Calculated properties

When the gas-phase formation of Ga(CH3O)(CH3)2 and CH4 from Ga(CH3)3 and CH3OH by protonolysis is calculated with CCSD(T)//ωB97X-D3(BJ) (remark: the same calculation in ωB97M-V missed its lab check on activation energies; its basis overbinds saddles with such heavy atoms, so the barrier is probably too low), the enthalpy barrier at 298 K with respect to the free reactants on the singlet potential energy surface is 31.2 kJ/mol. We ran rev-vdW-DF2 on SiH4* → SiH3* + H* on Mo(110) already carrying 6.2 × 10¹⁴ Br adatoms/cm² (surface cell area 1.12 nm²) (remark: this method missed its lab check on clean surfaces' barriers; the clean surface's value is doubtful) and found that its ΔETS relative to the clean surface (gas-phase reference for both) is 1.24 eV. We ran a mean-field microkinetic model on r2SCAN+rVV10//rev-vdW-DF2 (worse than guessing on published processes) on the Ti(CH3)Cl3/purge/SiH3CH3/purge sequence for thermal TiSi2 ALD on C54-TiSi2(111) with Si termination (doses: 10 Pa for 2 s then 100 Pa for 10 s, with 5 s purges) (remark: this model missed its lab check; the model has no sink for the precursor's carbon, so any that stays limits growth; saturation is unsure, as dense layers rebuild the surface; no growth of TiSi2, with solid C favoured; that may be false, as this functional puts deposition too far uphill) and found that its net GPC (Si, 100 °C) is 0.00 atoms/nm², its net GPC (Ti, 100 °C) is 0.00 atoms/nm², its net GPC (Si, 200 °C) is 0.00 atoms/nm², its net GPC (Ti, 200 °C) is 0.00 atoms/nm², its net GPC (Si, 400 °C) is 0.00 atoms/nm² and its net GPC (Ti, 400 °C) is 0.00 atoms/nm². We ran r2SCAN on r2SCAN+rVV10 geometries on a surface O atom (bonded to H and 3 La; donating an H bond to O; 0.4 Å above the adsorbate-free surface's top heavy atom) beside reacted MeOH (split into CH3O (on La) and H (on La and O)) on clean (0001) surface of hexagonal La2O3 (θ = 0.83 nm⁻²) (remark: other products may be lower; a little less sure, as it converged slowly) and found that its final-state partial charge on O from Bader analysis, including the charge of the core hole is -0.85 e. When the gas-phase dissociation AlMe2(iBu) → AlMe2 + iBu is calculated with CCSD(T)//ωB97X-D3(BJ) (remark: not checked against measurements), the bond dissociation energy at 0 K is 3.39 eV. When CHCHC(CC)CHCHCC on Ru(0001) is calculated with optB88-vdW//rev-vdW-DF2 (remark: the same calculation in rev-vdW-DF2 missed its lab check), the formation energy referenced to gas-phase CH4 and H2 is 9.94 eV. When the band of the bend of OH bonded to Hf and Si (one mode per cell) at the reacting site after the step Hf-O-H* + SiCl4 → Hf-O-SiCl3* + HCl (earlier: HfCl4 binds at O-H and loses Cl as HCl, then H2O replaces the grafted group's Cl with OH, releasing HCl (three times)) on OH-terminated α-cristobalite SiO2(101) with 4.9 single Si-OH groups per nm² (cell area 1.6 nm²) is calculated with rev-vdW-DF2 (remark: not checked against measurements; the product may have lower forms), the infrared intensity I⊥ (per cell, field perpendicular to the surface plane) is 30 km/mol. We ran LAK on O interstitial in an electrode/dielectric/electrode stack of amorphous Al2O3 between TiN(001) (2.0 Å from the outermost atomic plane of the electrode at interface 2, 8.6×10¹³ cm⁻²) (remark: one site in one model; includes a wider rearrangement of the stack; only its sign was checked against measurements) and found that its electron barrier shift (positive for an increase in effective work function) is 0.09 eV.